a-GaZnO (Ga:Zn = 2:1), O atom (bonded to 3 Ga and 1 Zn; to 2 Ga and 1 Zn without the defect; 3.95 Å from the defect) at an O vacancy (charge +2; the missing O was bonded to 2 Ga and 1 Zn; nearest metals Ga at 2.0 Å, Ga at 2.3 Å, Zn at 2.5 Å, Ga at 3.1 Å and Ga at 3.4 Å) by HSE06 on r²SCAN geometries (remark: such values missed their lab check; a learned potential made the glass; includes a lasting rearrangement of the glass; the sign means little, as η is near 1) → ¹⁷O quadrupolar coupling constant C_Q 3.42 MHz
amorphous mixed oxide of indium, gallium and zinc in the atomic proportions 1:2:1, O atom (bonded to 3 In; 1.58 Å from the defect) at interstitial H (charge +1; as a hydroxyl; nearest metals Ga at 2.3 Å, Ga at 2.6 Å, In at 2.7 Å, Ga at 2.8 Å and In at 3.0 Å) by HSE06 on r²SCAN geometries (remark: such values missed their lab check; a learned potential made the glass; the sign means little, as η is near 1) → ¹⁷O quadrupolar coupling constant C_Q 2.72 MHz
amorphous In-Ga oxide (In:Ga = 1:5), O atom (of a hydroxyl; neighbours Ga at 1.82 Å (which has 4 O), Ga at 2.05 Å (6 O); H at 0.980 Å; 0.98 Å from the defect) at interstitial H (charge -1; as a hydroxyl; nearest metals Ga at 2.3 Å, Ga at 2.6 Å, In at 2.7 Å, Ga at 2.8 Å and Ga at 3.1 Å) by HSE06 on r²SCAN geometries (remark: such values missed their lab check; a learned potential made the glass; metals trap two of the electrons, and in HSE06 such forms are almost never as stable as charge +1) → ¹⁷O quadrupolar coupling constant C_Q 6.09 MHz, electric field gradient asymmetry parameter 0.76
amorphous mixed oxide of indium, gallium and zinc in the atomic proportions 3:1:2, O atom (bonded to 3 In; 2.61 Å from the defect) at an O vacancy with one H 2.3 Å away (charge -1; as H on metal; the missing O was bonded to 3 In and 1 Ga; the metals nearest to the vacant site are Ga at 1.8 Å, In at 2.1 Å, In at 2.3 Å, In at 2.7 Å and Zn at 3.0 Å) by HSE06 on r²SCAN geometries (remark: such values missed their lab check; a learned potential made the glass; the structure isn't a minimum in HSE06; it may ionize in a larger cell; metals trap two of the electrons, and in HSE06 such forms are almost never as stable as charge +1) → ¹⁷O quadrupolar coupling constant C_Q 4.29 MHz
a-GaZnO (Ga:Zn = 1:1), O atom (bonded to 2 Ga and 1 Zn; 3.48 Å from the defect) at interstitial H (charge -1; as a hydroxyl; nearest metals Zn at 2.4 Å, Zn at 2.5 Å, Ga at 2.6 Å, Ga at 2.7 Å and Zn at 2.7 Å) by LAK on r²SCAN geometries (remark: such values missed their lab check; a learned potential made the glass; metals trap two of the electrons; includes a lasting rearrangement of the glass) → ¹⁷O quadrupolar coupling constant C_Q 5.16 MHz
amorphous mixed oxide of indium, gallium and zinc in the atomic proportions 2:1:3, O atom (bonded to 1 In and 2 Zn; 3.88 Å from the defect) at an O vacancy (charge 0; the missing O was bonded to 2 In and 1 Zn; nearest metals In at 2.0 Å, Zn at 2.3 Å, In at 2.6 Å, Zn at 2.6 Å and In at 3.0 Å) by LAK on r²SCAN geometries (remark: such values missed their lab check; a learned potential made the glass; it may ionize in a larger cell; the sign means little, as η is near 1) → ¹⁷O quadrupolar coupling constant C_Q -2.08 MHz
amorphous In-Ga oxide (In:Ga = 1:2), O atom (bonded to 2 In and 1 Ga; 3.72 Å from the defect) at interstitial H (charge +1; as a hydroxyl; nearest metals Ga at 2.3 Å, In at 2.4 Å, In at 2.6 Å, Ga at 2.7 Å and In at 2.9 Å) by r²SCAN (remark: such values missed their lab check; a learned potential made the glass) → ¹⁷O quadrupolar coupling constant C_Q 3.85 MHz, electric field gradient asymmetry parameter 0.40
amorphous In-Ga oxide (In:Ga = 1:1), O atom (bonded to 3 In and 1 Ga; 2.79 Å from the defect) at interstitial H (charge -1; as a hydroxyl; nearest metals Ga at 2.4 Å, In at 2.5 Å, In at 2.6 Å, Ga at 3.1 Å and In at 3.2 Å) by LAK on r²SCAN geometries (remark: such values missed their lab check; a learned potential made the glass; metals trap two of the electrons, and in HSE06 such forms are almost never as stable as charge +1; includes a lasting rearrangement of the glass) → ¹⁷O quadrupolar coupling constant C_Q 2.30 MHz
a-GaZnO (Ga:Zn = 1:5), O atom (bonded to 4 Zn; 3.55 Å from the defect) at interstitial H (charge +1; as a hydroxyl; nearest metals Zn at 2.4 Å, Zn at 2.5 Å, Zn at 2.5 Å, Zn at 2.6 Å and Zn at 2.8 Å) by r²SCAN (remark: such values missed their lab check; a learned potential made the glass; includes a lasting rearrangement of the glass; the sign means little, as η is near 1) → ¹⁷O quadrupolar coupling constant C_Q 2.45 MHz, electric field gradient asymmetry parameter 0.99
amorphous form of Ga2O3, O atom (bonded to 3 Ga; 2.60 Å from the defect) at interstitial H (charge -1; as a hydroxyl; nearest metals Ga at 2.5 Å, Ga at 2.5 Å, Ga at 2.7 Å, Ga at 2.9 Å and Ga at 3.1 Å) by LAK on r²SCAN geometries (remark: such values missed their lab check; a learned potential made the glass; metals trap two of the electrons) → ¹⁷O quadrupolar coupling constant C_Q 5.14 MHz
amorphous Ga-Zn oxide (Ga:Zn = 5:1), O atom (bonded to 3 Ga; 3.59 Å from the defect) at an O vacancy holding two H (charge 0; as two H on metals; the missing O was bonded to 3 Ga; nearest metals Ga at 1.7 Å, Ga at 1.9 Å, Ga at 2.0 Å, Ga at 3.2 Å and Zn at 3.2 Å) by HSE06 on r²SCAN geometries (remark: such values missed their lab check; a learned potential made the glass; includes a lasting rearrangement of the glass) → ¹⁷O quadrupolar coupling constant C_Q 5.64 MHz
amorphous mixed oxide of indium, gallium and zinc in the atomic proportions 3:1:1, O atom (bonded to 4 In; 3.28 Å from the defect) at interstitial H (charge -1; as a hydroxyl; nearest metals Zn at 2.4 Å, Zn at 2.7 Å, In at 2.7 Å, In at 2.9 Å and In at 2.9 Å) by r²SCAN (remark: such values missed their lab check; a learned potential made the glass; metals trap two of the electrons, and in HSE06 such forms are almost never as stable as charge +1; includes a lasting rearrangement of the glass) → ¹⁷O quadrupolar coupling constant C_Q -2.45 MHz, electric field gradient asymmetry parameter 0.31
amorphous In-Ga oxide (In:Ga = 3:1), O atom (bonded to 2 In and 2 Ga at 1.87 to 2.35 Å), defect-free, quenched sample 6 by LAK on r²SCAN geometries (remark: such values missed their lab check; a learned potential made the glass) → ¹⁷O quadrupolar coupling constant C_Q 3.16 MHz
amorphous mixed oxide of indium, gallium and zinc in the atomic proportions 1:4:1, O atom (bonded to 1 In and 2 Ga; 2.95 Å from the defect) at an O vacancy with one H 2.0 Å away (charge -1; as H on metal; the missing O was bonded to 1 In and 2 Ga; the metals nearest to the vacant site are Ga at 1.5 Å, In at 1.6 Å, Ga at 2.3 Å, Ga at 3.3 Å and Zn at 3.6 Å) by LAK on r²SCAN geometries (remark: such values missed their lab check; a learned potential made the glass; metals trap two of the electrons, and in HSE06 such forms are almost never as stable as charge +1) → ¹⁷O quadrupolar coupling constant C_Q 5.82 MHz
amorphous In-Ga-Zn oxide (In:Ga:Zn = 5:1:6), O atom (bonded to 2 In and 2 Zn; 3.49 Å from the defect) at interstitial H (charge +1; as a hydroxyl; nearest metals In at 2.6 Å, In at 2.6 Å, Zn at 2.7 Å, Zn at 2.7 Å and In at 3.0 Å) by HSE06 on r²SCAN geometries (remark: such values missed their lab check; a learned potential made the glass) → ¹⁷O quadrupolar coupling constant C_Q -3.03 MHz
a-InGaO (In:Ga = 2:1), O atom (bonded to 4 In; 3.75 Å from the defect) at interstitial H (charge +1; as a hydroxyl; nearest metals In at 2.5 Å, Ga at 2.6 Å, In at 2.6 Å, Ga at 2.8 Å and In at 2.8 Å) by HSE06 on r²SCAN geometries (remark: such values missed their lab check; a learned potential made the glass) → ¹⁷O quadrupolar coupling constant C_Q 1.86 MHz
amorphous In-Zn oxide (In:Zn = 2:1), O atom (bonded to 2 In and 2 Zn; 3.53 Å from the defect) at interstitial H (charge -1; as a hydroxyl; nearest metals In at 2.2 Å, In at 2.5 Å, Zn at 2.5 Å, In at 2.9 Å and Zn at 3.2 Å) by r²SCAN (remark: such values missed their lab check; a learned potential made the glass; it may ionize in a larger cell; metals trap two of the electrons, and in HSE06 such forms are almost never as stable as charge +1) → ¹⁷O quadrupolar coupling constant C_Q 3.58 MHz, electric field gradient asymmetry parameter 0.43
amorphous In-Zn oxide (In:Zn = 1:3), O atom (bonded to 1 In and 3 Zn; 3.64 Å from the defect) at interstitial H (charge +1; as a hydroxyl; nearest metals Zn at 2.4 Å, Zn at 2.4 Å, Zn at 2.5 Å, Zn at 2.5 Å and In at 3.0 Å) by HSE06 on r²SCAN geometries (remark: such values missed their lab check; a learned potential made the glass; includes a lasting rearrangement of the glass; the sign means little, as η is near 1) → ¹⁷O quadrupolar coupling constant C_Q 1.65 MHz
amorphous form of In2O3, O atom (bonded to 4 In at 2.09 to 2.22 Å), quenched, defect-free, sample ID 5 by LAK on r²SCAN geometries (remark: such values missed their lab check; a learned potential made the glass) → ¹⁷O quadrupolar coupling constant C_Q -0.81 MHz
amorphous mixed oxide of indium, gallium and zinc in the atomic proportions 3:2:1, O atom (bonded to 3 In and 1 Ga; 2.92 Å from the defect) at an O vacancy holding one H (charge +1; as H on metal; the missing O was bonded to 2 In and 1 Ga; nearest metals In at 1.9 Å, In at 2.1 Å, Ga at 2.7 Å, Ga at 3.1 Å and Ga at 3.4 Å) by r²SCAN (remark: such values missed their lab check; a learned potential made the glass) → ¹⁷O quadrupolar coupling constant C_Q 3.16 MHz, electric field gradient asymmetry parameter 0.42
amorphous mixed oxide of indium, gallium and zinc in the atomic proportions 10:1:1, O atom (neighbours Zn at 1.96 Å (which has 5 O), In at 2.11 Å (6 O), In at 2.13 Å (3 O); 3.06 Å from the defect) at an O vacancy with one H 3.6 Å away (charge -1; as H on metal; the missing O was bonded to 3 In and 1 Zn; the metals nearest to the vacant site are In at 1.7 Å, In at 2.0 Å, In at 2.3 Å, In at 3.5 Å and In at 3.9 Å) by LAK on r²SCAN geometries (remark: such values missed their lab check; a learned potential made the glass; it may ionize in a larger cell; metals trap two of the electrons, and in HSE06 such forms are almost never as stable as charge +1) → ¹⁷O quadrupolar coupling constant C_Q 4.25 MHz, electric field gradient asymmetry parameter 0.86
amorphous mixed oxide of indium, gallium and zinc in the atomic proportions 5:1:3, O atom (bonded to 2 In and 2 Zn; 3.98 Å from the defect) at interstitial H (charge -1; as a hydroxyl; nearest metals In at 2.5 Å, In at 2.5 Å, Zn at 2.5 Å, In at 2.6 Å and In at 2.7 Å) by LAK on r²SCAN geometries (remark: such values missed their lab check; a learned potential made the glass; it may ionize in a larger cell; metals trap two of the electrons, and in HSE06 such forms are almost never as stable as charge +1; includes a lasting rearrangement of the glass) → ¹⁷O quadrupolar coupling constant C_Q 2.15 MHz
amorphous mixed oxide of indium, gallium and zinc in the atomic proportions 1:3:6, O atom (bonded to 1 In and 2 Ga at 1.86 to 2.09 Å), quenched, defect-free, sample ID 7 by r²SCAN with semicore states (remark: such values missed their lab check; a learned potential made the glass) → ¹⁷O quadrupolar coupling constant C_Q 5.71 MHz
amorphous mixed oxide of indium, gallium and zinc in the atomic proportions 4:1:1, O atom (bonded to 2 In and 1 Ga at 1.85 to 2.16 Å), quenched, defect-free, sample ID 6 by LAK on r²SCAN geometries (remark: such values missed their lab check; a learned potential made the glass) → ¹⁷O quadrupolar coupling constant C_Q 4.61 MHz
amorphous form of InGaZnO4, O atom (bonded to 1 In, 2 Ga and 1 Zn; 2.58 Å from the defect) at an O vacancy with one H 2.6 Å away (charge -1; as H on metal; the missing O was bonded to 1 In, 1 Ga and 1 Zn; the metals nearest to the vacant site are In at 1.5 Å, Ga at 1.6 Å, Ga at 2.6 Å, Ga at 3.5 Å and Ga at 3.6 Å) by HSE06 on r²SCAN geometries (remark: such values missed their lab check; a learned potential made the glass; the structure isn't a minimum in HSE06; metals trap two of the electrons, and in HSE06 such forms are almost never as stable as charge +1) → ¹⁷O quadrupolar coupling constant C_Q 2.89 MHz
amorphous mixed oxide of indium, gallium and zinc in the atomic proportions 2:1:2, O atom (bonded to 2 In and 2 Zn at 1.90 to 2.19 Å), quenched, defect-free, sample ID 7 by r²SCAN with semicore states (remark: such values missed their lab check; a learned potential made the glass) → ¹⁷O quadrupolar coupling constant C_Q 4.25 MHz
a-GaZnO (Ga:Zn = 1:2), O atom (bonded to 1 Ga and 2 Zn; 2.56 Å from the defect) at interstitial H (charge -1; as a hydroxyl; nearest metals Ga at 2.3 Å, Ga at 2.5 Å, Ga at 2.5 Å, Zn at 3.0 Å and Zn at 3.5 Å) by r²SCAN (remark: such values missed their lab check; a learned potential made the glass; metals trap two of the electrons, and in HSE06 such forms are almost never as stable as charge +1) → ¹⁷O quadrupolar coupling constant C_Q 4.59 MHz, electric field gradient asymmetry parameter 0.69
a-InZnO (In:Zn = 1:5), O atom (bonded to 2 In and 2 Zn; 3.45 Å from the defect) at an O vacancy holding one H (charge +1; as H on metal; the missing O was bonded to 4 Zn; nearest metals Zn at 1.9 Å, Zn at 1.9 Å, Zn at 2.1 Å, Zn at 2.6 Å and Zn at 3.2 Å) by HSE06 on r²SCAN geometries (remark: such values missed their lab check; a learned potential made the glass) → ¹⁷O quadrupolar coupling constant C_Q 2.39 MHz
amorphous In-Zn oxide (In:Zn = 1:1), O atom (bonded to 2 In and 1 Zn; 3.46 Å from the defect) at an O vacancy (charge +2; the missing O was bonded to 1 In and 3 Zn; nearest metals In at 1.9 Å, Zn at 2.2 Å, Zn at 2.6 Å, Zn at 3.0 Å and Zn at 3.3 Å) by r²SCAN (remark: such values missed their lab check; a learned potential made the glass; includes a lasting rearrangement of the glass) → ¹⁷O quadrupolar coupling constant C_Q 4.87 MHz, electric field gradient asymmetry parameter 0.01
a-InZnO (In:Zn = 5:1), O atom (bonded to 4 In; 3.56 Å from the defect) at an O vacancy holding two H (charge +2; as one H on metal and a hydroxyl; the missing O was bonded to 3 In; nearest metals In at 1.9 Å, In at 2.2 Å, In at 2.7 Å, In at 3.1 Å and In at 3.3 Å) by r²SCAN (remark: such values missed their lab check; a learned potential made the glass) → ¹⁷O quadrupolar coupling constant C_Q 1.81 MHz, electric field gradient asymmetry parameter 0.51
amorphous mixed oxide of indium, gallium and zinc in the atomic proportions 2:1:1, O atom (bonded to 2 In, 1 Ga and 1 Zn at 1.93 to 2.44 Å), quenched, defect-free, sample ID 8 by LAK on r²SCAN geometries (remark: such values missed their lab check; a learned potential made the glass) → ¹⁷O quadrupolar coupling constant C_Q -3.40 MHz
amorphous mixed oxide of indium, gallium and zinc in the atomic proportions 1:3:2, O atom (bonded to 2 Ga and 1 Zn; 3.92 Å from the defect) at interstitial H (charge -1; as H on metal; nearest metals Zn at 1.7 Å, Zn at 1.7 Å, Ga at 2.6 Å, Ga at 3.0 Å and Zn at 3.6 Å) by HSE06 on r²SCAN geometries (remark: such values missed their lab check; a learned potential made the glass; usually not the lowest form at this charge) → ¹⁷O quadrupolar coupling constant C_Q 5.62 MHz